[WC] spinel Ga₂CdO₄ [#227], under 4 GPa pressure: cell volume per atom = 11 Å³/atom
[DFT (PBEsol)] CuPtW [#107]: cell volume per atom = 14 Å³/atom
[r2SCAN meta-GGA] AgScSe2 [P3m1]: cell volume per atom = 24 Å³/atom
[r2SCAN meta-GGA] AlPt₄CoRu₂ [#123] (remark: not the ground state): cell volume per atom = 14 Å³/atom